Calculated properties

- HBr/Cu(110), clean surface, coverage 0.93 per nm², reacted: split into Br (on Cu) and H (on Cu), 1 Br-H bond opened: RPBE minimum Br-Cu distance between adsorbate Br and surface Cu 2.43 Å